Simulation summary

With r²SCAN+D3(BJ), we obtain for AgSbS16F6 (C2/c) (at 1 GPa) (remark: without LO-TO splitting) a highest zone-center phonon of 648 cm⁻¹.

Calculations on CClSb (No. 107) with rVV10 (remark: without LO-TO splitting) yield a highest zone-center phonon of 1143 cm⁻¹.

Calculations on FeCo3Ni (P21/m) with PBEsol (remark: without LO-TO splitting) yield a highest zone-center phonon of 288 cm⁻¹.

With PBEsol, we obtain for Ga2Si2Se7 (C2/m) (remark: without LO-TO splitting) a highest zone-center phonon of 388 cm⁻¹.

With PBEsol, we obtain for CuIrN4 (No. 65) (remark: without LO-TO splitting) a highest zone-center phonon of 784 cm⁻¹.

With PET-OMat-S (machine-learned potential), we obtain for TiCuPbH6 (No. 216) (remark: without LO-TO splitting) a highest zone-center phonon of 1421 cm⁻¹.

With PET-OMAD-S (machine-learned potential), we obtain for ZrSiSe (No. 129) (remark: without LO-TO splitting) a highest zone-center phonon of 318 cm⁻¹.

Calculations on C6H8N2O2 (No. 14) with r²SCAN+D3(BJ) (remark: without LO-TO splitting) yield a highest zone-center phonon of 3191 cm⁻¹.

With PET-MAD-S 1.6 (machine-learned potential), we obtain for Rb2Cd2PBi (No. 99) (remark: without LO-TO splitting) a highest zone-center phonon of 213 cm⁻¹.

Calculations on InAl2 (P-3m1) (-3% biaxial strain in the (0001) plane, other dimensions held) with PBEsol (remark: without LO-TO splitting) yield a highest zone-center phonon of 273 cm⁻¹.

Calculations on Hf2CaBaO6 (No. 225) with SevenNet-l3i5 (machine-learned potential) (remark: without LO-TO splitting) yield a highest zone-center phonon of 824 cm⁻¹.

With MACE-MPA-0 (machine-learned potential), we obtain for WIr3O8 (No. 71) (remark: without LO-TO splitting) a highest zone-center phonon of 659 cm⁻¹.

Calculations on Al4Ni3Ag (No. 123) with HSE06 (remark: without LO-TO splitting) yield a highest zone-center phonon of 372 cm⁻¹.

With PBEsol, we obtain for LiCd9 (No. 47) (remark: without LO-TO splitting) a highest zone-center phonon of 300 cm⁻¹.

Calculations on WMo3 (P2/m) with PBEsol (remark: without LO-TO splitting) yield a highest zone-center phonon of 267 cm⁻¹.

Calculations on C10Br8 (No. 14) with rVV10 (remark: without LO-TO splitting) yield a highest zone-center phonon of 1484 cm⁻¹.